crystal, functional, remark, work of separation (W_sep) [J m-2]
Σ3 [1-10] tilt ATGB in fcc Cu with (33-1) and (1 1 13) terminating planes, RPBE, not checked against measurements, 2.18
Σ11(332)[1-10] STGB in bcc Mo, GGA-PBEsol, not checked against measurements, 4.91
Σ13 [-111] STGB on the (431) plane in BCC W, GGA-PBEsol, not checked against measurements, 5.19
hcp Ru (33-67)[1-100] symmetric tilt grain boundary, RPBE, not checked against measurements, 4.26
Σ83 (735)[11-2] symmetric tilt grain boundary in CsCl-type IrAl, RPBE, not checked against measurements, 2.71
Σ35 (513)[11-2] symmetric tilt grain boundary in fcc Au, RPBE, not checked against measurements, 1.03
Σ41 (540)[001] symmetric tilt grain boundary in fcc Al, RPBE, not checked against measurements, 1.51
the Σ3 (11-1)/(-1-15)[1-10] asymmetric tilt grain boundary in fcc Rh, r2SCAN meta-GGA, not checked against measurements, 3.72